DFT-r2SCAN gives GeS2 (P41212) a density of 3.159 g/cc, an average nearest-neighbor distance ⟨d_NN⟩ of 2.209 angstrom, a lattice parameter a of 5.914 angstrom, a c-axis length of 8.220 angstrom and a mean interatomic distance between sulfur and its 2 nearest neighbouring atoms of 2.231 angstrom. In experiments on GeS2 (orthorhombic, Fdd2), the density is 3.01 g/cm³ (298 K). DFT-r2SCAN gives Ga5P3Sb2 (I-4m2) a density of 4.854 g/cc, an average nearest-neighbor distance ⟨d_NN⟩ of 2.462 angstrom, a lattice parameter a of 4.051 angstrom, a c-axis length of 28.56 angstrom and an average Ga-site bond length (4 nearest neighbors) of 2.481 angstrom. r2SCAN+D3(BJ) gives Ta3NbSe8 (R3m) a density of 7.929 g/cc, an average nearest-neighbor distance ⟨d_NN⟩ of 2.586 angstrom, a lattice parameter a of 6.908 angstrom, a c-axis length of 19.27 angstrom, a mean interatomic distance between tantalum and its 6 nearest neighbouring atoms of 2.593 angstrom and a mean interatomic distance between niobium and its 6 nearest neighbouring atoms of 2.600 angstrom. DFT-r2SCAN gives LaBiFeAlO6 (R3) (remark: not the ground state) a density of 7.541 g/cc, an average nearest-neighbor distance ⟨d_NN⟩ of 2.018 angstrom, a lattice parameter a of 5.501 angstrom, a c-axis length of 13.28 angstrom and an average Fe-site bond length (6 nearest neighbors) of 2.021 angstrom. DFT-r2SCAN gives ZnRuGa (Cmcm) a density of 9.453 g/cc, an average nearest-neighbor distance ⟨d_NN⟩ of 2.551 angstrom, a lattice parameter a of 4.412 angstrom, a b lattice parameter of 8.449 angstrom, a c-axis length of 4.452 angstrom and an average Zn-site bond length (14 nearest neighbors) of 2.802 angstrom. DFT-HSE06 predicts that InNbO3 (P4mm) has a density of 5.122 g/cc, an average nearest-neighbor distance ⟨d_NN⟩ of 2.034 angstrom, a lattice parameter a of 3.808 angstrom, a c-axis length of 5.717 angstrom and an average In-site bond length (8 nearest neighbors) of 2.893 angstrom. DFT-HSE06 gives In5P4Sb (Cm) a density of 4.980 g/cc, an average nearest-neighbor distance ⟨d_NN⟩ of 2.580 angstrom, a lattice parameter a of 14.12 angstrom, a b lattice parameter of 4.259 angstrom, a c-axis length of 10.44 angstrom and an interaxial angle β in the conventional cell of 119.5 degrees. DFT-r2SCAN gives Cs3Li2I5 (Imm2) a density of 4.068 g/cc, an average nearest-neighbor distance ⟨d_NN⟩ of 3.237 angstrom, a lattice parameter a of 4.706 angstrom, a b lattice parameter of 27.36 angstrom, a c-axis length of 6.638 angstrom and an average I-site bond length (first coordination sphere) of 3.748 angstrom. HSE06+D3 predicts that HfS2BrCl (P1) has a density of 4.671 g/cc, an average nearest-neighbor distance ⟨d_NN⟩ of 2.372 angstrom, a lattice parameter a of 6.517 angstrom, a b lattice parameter of 6.757 angstrom, a c-axis length of 7.308 angstrom and a mean interatomic distance between bromine and its 2 nearest neighbouring atoms of 2.715 angstrom. DFT-r2SCAN gives Ta3Ir4Cu (Pmmm) a density of 18.82 g/cc, an average nearest-neighbor distance ⟨d_NN⟩ of 2.717 angstrom, a lattice parameter a of 3.734 angstrom, a b lattice parameter of 4.026 angstrom, a c-axis length of 8.072 angstrom and an average Ir-site bond length (first coordination sphere) of 2.893 angstrom. DFT-PBEsol predicts that VCrNi10 (C2/m) has a density of 9.054 g/cc, an average nearest-neighbor distance ⟨d_NN⟩ of 2.434 angstrom, a lattice parameter a of 6.960 angstrom, a b lattice parameter of 7.001 angstrom, a c-axis length of 5.477 angstrom and an interaxial angle β in the conventional cell of 108.5 degrees. DFT-r2SCAN gives MgScHf (P4/nmm) a density of 5.979 g/cc, an average nearest-neighbor distance ⟨d_NN⟩ of 3.136 angstrom, a lattice parameter a of 3.209 angstrom, a c-axis length of 13.36 angstrom and an average Hf-site bond length (12 nearest neighbors) of 3.178 angstrom. DFT-r2SCAN gives GeSi4C5 (I-4) a density of 3.827 g/cc, an average nearest-neighbor distance ⟨d_NN⟩ of 1.893 angstrom, a lattice parameter a of 6.953 angstrom, a c-axis length of 4.399 angstrom and an average Ge-site bond length (4 nearest neighbors) of 1.973 angstrom. DFT-r2SCAN gives RbPtH2 (Cmcm) a density of 5.814 g/cc, an average nearest-neighbor distance ⟨d_NN⟩ of 2.026 angstrom, a lattice parameter a of 5.480 angstrom, a b lattice parameter of 11.07 angstrom, a c-axis length of 5.321 angstrom and an average Rb-site bond length (8 nearest neighbors) of 3.124 angstrom. DFT-r2SCAN predicts that MoPt3 (Pm-3m) has a density of 18.35 g/cc, an average nearest-neighbor distance ⟨d_NN⟩ of 2.793 angstrom, a lattice parameter a of 3.950 angstrom and an average Mo-site bond length (12 nearest neighbors) of 2.793 angstrom. DFT-r2SCAN predicts that Mg3Cd2O5 (I4/mmm) has a density of 5.652 g/cc, an average nearest-neighbor distance ⟨d_NN⟩ of 2.101 angstrom, a lattice parameter a of 3.161 angstrom, a c-axis length of 22.21 angstrom and an average Cd-site bond length (6 nearest neighbors) of 2.305 angstrom. DFT-r2SCAN predicts that La2ZnNiSb2 (P-6m2) has a density of 7.148 g/cc, an average nearest-neighbor distance ⟨d_NN⟩ of 2.795 angstrom, a lattice parameter a of 4.416 angstrom, a c-axis length of 8.876 angstrom and an average Zn-site bond length (3 nearest neighbors) of 2.550 angstrom. DFT-r2SCAN predicts that NbW2Mo9 (Immm) has a density of 11.56 g/cc, an average nearest-neighbor distance ⟨d_NN⟩ of 2.722 angstrom, a lattice parameter a of 4.478 angstrom, a b lattice parameter of 8.947 angstrom, a c-axis length of 9.498 angstrom and a mean interatomic distance between niobium and its 8 nearest neighbouring atoms of 2.756 angstrom. DFT-r2SCAN gives Hf2N2Se (P-3m1) a density of 10.29 g/cc, an average nearest-neighbor distance ⟨d_NN⟩ of 2.283 angstrom, a lattice parameter a of 3.611 angstrom, a c-axis length of 6.631 angstrom and an average Hf-site bond length (4 nearest neighbors) of 2.136 angstrom. DFT-HSE06 gives LiInSe2 (R-3m) a density of 5.405 g/cc, an average nearest-neighbor distance ⟨d_NN⟩ of 2.767 angstrom, a lattice parameter a of 3.913 angstrom, a c-axis length of 19.43 angstrom and an average Se-site bond length (6 nearest neighbors) of 2.780 angstrom. In experiments on LiInSe2 (orthorhombic, Pna21), the density is 4.47 g/cm³. DFT-r2SCAN predicts that Hf2TiRh9 (P-3m1) has a density of 12.56 g/cc, an average nearest-neighbor distance ⟨d_NN⟩ of 2.716 angstrom, a lattice parameter a of 5.497 angstrom, a c-axis length of 6.725 angstrom and an average Hf-site bond length (12 nearest neighbors) of 2.759 angstrom. DFT-HSE06 predicts that CsTlSnCl5Br (Imm2) has a density of 3.962 g/cc, an average nearest-neighbor distance ⟨d_NN⟩ of 2.702 angstrom, a lattice parameter a of 7.314 angstrom, a b lattice parameter of 7.645 angstrom, a c-axis length of 10.69 angstrom and an average Sn-site bond length (6 nearest neighbors) of 2.474 angstrom. DFT-r2SCAN gives La2LuSnN (P4/mmm) a density of 7.818 g/cc, an average nearest-neighbor distance ⟨d_NN⟩ of 2.657 angstrom, a lattice parameter a of 5.184 angstrom, a c-axis length of 4.628 angstrom and an average Lu-site bond length (2 nearest neighbors) of 2.314 angstrom. DFT-r2SCAN predicts that Ba2CrNbS5O (I4mm) (remark: not the ground state) has a density of 4.699 g/cc, an average nearest-neighbor distance ⟨d_NN⟩ of 2.440 angstrom, a lattice parameter a of 6.910 angstrom, a c-axis length of 8.819 angstrom, a mean interatomic distance between oxygen and its 2 nearest neighbouring atoms of 2.022 angstrom and a mean interatomic distance between sulfur and its 2 nearest neighbouring atoms of 2.439 angstrom.